Computed values

LAK + Boltzmann transport with a constant mean free path run on Sc₂Ni₂In (space group P4/mbm, No. 127), r2SCAN lattice parameters and atomic positions (remark: the same calculation in r2SCAN missed its lab check; so anisotropic that a polycrystal's value can lie far from the mean) finished: weak-field ordinary Hall coefficient at 295 K with the magnetic field along the a axis = -1.93 ×10⁻¹⁰ m³/C, RH (ordinary, B → 0, B ∥ c, T = 295 K, negative if electron-like) = -14.6 ×10⁻¹⁰ m³/C, direction-averaged ordinary low-field Hall coefficient RH at 295 K (negative for electrons) = -6.15 ×10⁻¹⁰ m³/C
HSE06-D3(BJ)//r2SCAN+rVV10 run on low-cristobalite SiO₂(101) with 4.9 single silanol groups per square nanometre, reaction O-Hf(NEtMe)3* + tBuOH → O-Hf(NEtMe)2(OtBu)* + HNEtMe (co-reactant's ligand exchange; following O-H* + Hf(NEtMe)4 → O-Hf(NEtMe)3* + HNEtMe; the grafted Hf is bonded to one O and one OH of the surface), surface cell area 1.63 nm² (remark: not checked against measurements) finished: reactant adsorption energy (negative if bound) = -0.95 eV, energy of reaction between isolated reactants and isolated products = -0.59 eV, E(separated products, best site found) − E(separated reactants) = -0.83 eV, product-complex energy relative to the separated reactants (products adsorbed, not yet desorbed) = -1.30 eV, desorption energy of the gaseous product = 0.71 eV
B3LYP-D4/C-PCM run on aqueous-phase Ge–Ge cleavage reaction of Ge(GeH₃)₂(OH)-GeH₃ (a cluster model for Ge) with F⁻, 3 extra explicit H2O, [etchant] = 1 M, direct route, no adduct (remark: this method missed its lab check; ωB97M-V's barriers for Ge and SiGe are far above those from measured etch rates) finished: Gibbs free energy at 25 °C of the upper point relative to the lower point (points taken from the ωB97M-V barrier) = 133.0 kJ mol⁻¹
r2SCAN + spin-orbit coupling run on SrZn₅ (space group Pnma, No. 62), r2SCAN-relaxed structure, b < c < a finished: mean Fermi velocity vF = 5.70 ×10⁵ m/s
PBEsol run on Mn_2 cluster on the clean TiN(100) surface, lowest-energy structure found, unreacted with the surface (remark: the same calculation in r2SCAN+rVV10 missed its lab check) finished: average adatom–adatom binding energy per atom of the cluster, isolated-adatom reference (positive = attractive) = 0.64 eV, ΔE for detaching one adatom to infinite separation on the surface = 1.27 eV, per-atom atomization energy of the supported cluster, to free atoms and the bare surface = 2.49 eV
PBEsol + Kubo-Greenwood run on Ti (titanium) (space group P6₃/mmc, No. 194), randomly distributed H interstitials, N_defects/N_sites = 12.0/100, static ions, directional average (remark: not checked against measurements; the extrapolation to zero broadening is over 20% unsure) finished: residual electrical resistivity = 46.7 μΩ-cm, residual resistivity per unit defect concentration = 3.9 μΩ cm per % of sites
r2SCAN+rVV10//rev-vdW-DF2 run on Mo(321) with adsorbed CH₂ (remark: the same calculation in rev-vdW-DF2 missed its lab check) finished: formation energy relative to CH₄(g) and H₂(g) = 0.26 eV
transition-state theory on r2SCAN+rVV10 run on clean Si(001)-2×1 at an in-plane strain of −1.5%, reaction Si2H6(g) → Si2H5* + H* (dissociative adsorption) at the two atoms of one dimer (bare Si and bare Si), surface cell area 2.29 nm² (remark: this method missed its lab check on barriers) finished: log rate (base 10, s⁻¹ per free site) with the gas at 1 Torr as the initial state, at 400 °C = 4.0, log rate (base 10, s⁻¹ per free site) with the gas at 1 Torr as the initial state, at 600 °C = 3.4, log rate (base 10, s⁻¹ per free site) with the gas at 1 Torr as the initial state, at 800 °C = 3.0, log rate (base 10, s⁻¹ per free site) with the gas at 1 Torr as the initial state, at 1000 °C = 2.8, log₁₀ of the first-order rate constant for reaction from the adsorbed state, in s⁻¹, at 400 °C = 10.3, log₁₀ of the first-order rate constant for reaction from the adsorbed state, in s⁻¹, at 600 °C = 10.6
r²SCAN run on RhAl (rhodium aluminide) (space group Pm3̄m, No. 221), N bound to the Al vacancy, N coordination: 4 Al + 1 Rh, one Rh atom shifted from Rh site to Al site (remark: rough, from a coarse k-mesh) finished: trace of the relaxation volume tensor = 0.8 Å^3
r²SCAN run on amorphous InZnO_x (In/Zn = 5/1), Zn atom (bonded to 5 O; 3.11 Å from the defect) at interstitial H (charge -1; as a hydroxyl; nearest metals In at 2.6 Å, In at 2.7 Å, In at 2.8 Å, In at 2.9 Å and In at 2.9 Å) (remark: not checked against measurements; a learned potential made the glass; it may ionize in a larger cell; metals trap two of the electrons, and in HSE06 such forms are almost never as stable as charge +1; includes a lasting rearrangement of the glass; without the cell's charged background, about 0.2 eV higher per unit of positive charge; with the core hole its sign may differ) finished: initial-state ΔBE(Zn 1s) vs. the Zn mean in the defect-free film = 0.31 eV, initial-state contribution to the Zn 1s binding energy shift, referenced to the same atom with no defect present = 0.18 eV
transition-state theory on ωB97M-V run on gas-phase reaction IrCl3 + H2 → IrHCl2 + HCl (remark: not checked against measurements; oxidative addition wasn't searched) finished: log10(k′/s⁻¹), with k′ the pseudo-first-order rate constant at 100 Pa co-reactant and 200 °C = 0.8, log10(k′/s⁻¹), with k′ the pseudo-first-order rate constant at 100 Pa co-reactant and 300 °C = 1.5, log10(k′/s⁻¹), with k′ the pseudo-first-order rate constant at 100 Pa co-reactant and 400 °C = 2.0
r2SCAN+rVV10 run on FSG (SiOF) with 7 at.% F (modeled as Si₃₆F₈O₆₈), reaction Si-F + H2O → Si-OH + HF of one molecule with one Si-F bond, at one 1.58 Å bond picked for a low product, with the attacked Si bonded to 1 F and 3 O, and the leaving F to 1 Si, at the transition state (remark: the glass is a bond-switching model) finished: atoms-in-molecules (AIM) charge on the Si undergoing attack = 3.27 e, Bader charge of the leaving fluorine = -0.79 e, Bader charge on the O atom of the molecule = -1.41 e, net Bader charge on the transferring H = 0.69 e
harmonic transition-state theory on r2SCAN+rVV10//rev-vdW-DF2 run on formation of ScI₂* and CH₃CH(CH₂)CH₃* from Sc(CH₃CH(CH₂)CH₃)I2* on Al₃Sc(111) terminated by both Al and Sc atoms (remark: the same calculation in rev-vdW-DF2 missed its lab check on barriers; the saddle is mainly another motion than the bond's breaking) finished: base-10 logarithm of the forward reaction rate constant in s⁻¹ at 200 °C = 5.1, base-10 logarithm of the forward reaction rate constant in s⁻¹ at 300 °C = 6.3, base-10 logarithm of the forward reaction rate constant in s⁻¹ at 400 °C = 7.2, common logarithm of the rate constant of the back reaction in s⁻¹ per site, at 300 °C and unit coverages = 8.7
r2SCAN-D4//ωB97X-D3(BJ) run on gas-phase ion-pair formation e⁻ + SiMe2(vinyl) → SiMe(vinyl)⁺ + CH3⁻ + e⁻ (remark: not checked against measurements) finished: minimum energy thermochemically required for the reaction at 0 K = 10.33 eV
optB86b-vdW on r2SCAN geometries run on Ta₄N₅ (space group I4/m, No. 87), Cu atom occupying a N lattice site, lowest-energy inequivalent site (remark: not checked against measurements) finished: heat of solution of copper (references: bulk Cu, N₂) = 3.75 eV
HSE06 on r2SCAN geometries run on InGaZnO₄ in a low-density amorphous state at 4.75 g/cm³, Zn atom (bonded to 4 O at 1.89 to 2.32 Å), sample 3, generated by quenching, no defect introduced (remark: such values missed their lab check; a learned potential made the glass) finished: C_Q(⁶⁷Zn) = 38.1 MHz
r²SCAN run on polar orthorhombic (Pca21) HfO₂ with Ti on 6.25% of the cation sites, on a (001) polar-phase template at -1% epitaxial strain, in its own energetically favored orientation, one Hf₃₀Ti₂O₆₄ quasirandom configuration (remark: not checked against measurements) finished: shortest lattice parameter of the pseudocubic cell = 4.961 Å, length of the middle pseudocubic axis = 5.075 Å, longest cell edge in the pseudocubic setting = 5.190 Å
r2SCAN+rVV10 run on H–Ge(100)(2×1) with one Ge–H bond per dimer atom, band of the torsion of CH3 bonded to N (mixed with the skeletal bend at Hf bonded to Ge and three N; 3 modes per cell) at the reacting site after the step Ge-H* + Hf(NMe2)4 → Ge-Hf(NMe2)3* + HNMe2, 1.3 nm² supercell (remark: the product may have lower forms) finished: intensity-weighted band centre (harmonic) = 318 cm-1, harmonic frequency with H replaced by D = 272 cm-1
scalar-relativistic Hartree-Fock run on vanadium–gold neutral-atom pair in isolation, lowest-energy state found, with respect to the isolated atoms (remark: not checked against measurements) finished: interatomic potential energy U(r) at r = 0.7 Å = 731.9 eV, interatomic potential energy U(r) at r = 0.8 Å = 425.2 eV, interatomic potential energy U(r) at r = 0.9 Å = 256.9 eV, interatomic potential energy U(r) at r = 1 Å = 160.1 eV, interatomic potential energy U(r) at r = 1.1 Å = 101.8 eV, interatomic potential energy U(r) at r = 1.2 Å = 66.07 eV
rev-vdW-DF2 run on atomic Cl on Si-terminated PtSi(011) (axes b < a < c) finished: shortest Cl-Si distance (adsorbate Cl, surface Si) = 2.07 Å
ωB97M-V//ωB97X-D3(BJ) run on Ta((CH₃)₃CN)(N(CH₃)₂)3 + N₂H₄ → Ta((CH₃)₃CNH)(N(CH₃)₂)3(NH₂NH) addition channel in the gas phase (remark: not checked against measurements) finished: singlet TS enthalpy relative to isolated reactants (T = 298 K) = 49.3 kJ mol⁻¹
PBE0-D3(BJ)//ωB97X-D3(BJ) run on the gas-phase dissociative ionization e⁻ + SiFCl2 → SiFCl⁺ + Cl + 2 e⁻ (remark: not checked against measurements) finished: minimum energy thermochemically required for the reaction at 0 K = 12.87 eV
r2SCAN+rVV10 run on TiF₄ on a β-Si₃N₄(0001) substrate with NH₂ and NH areal densities of 6.0 and 6.0 nm⁻², respectively, molecularly adsorbed at 0.67 per nm² finished: surface distortion energy = 0.47 eV, energy cost of distorting the adsorbate from its free geometry to its adsorbed geometry = 1.14 eV, ΔE_int of the deformed adsorbate and slab = -2.87 eV, nonlocal dispersion contribution to the adsorption energy = -0.27 eV, ΔZPE_ads = 0.03 eV, ω_max of the adsorbate (harmonic) = 760 cm-1
rev-vdW-DF2 run on AlFI3 adsorbed on Al/Ir-terminated IrAl(110) (remark: a bond is so stretched that an adsorbate may be little more than its pieces; some starts fell apart, so it may be short-lived) finished: Al–I bond length in the adsorbate = 2.50 Å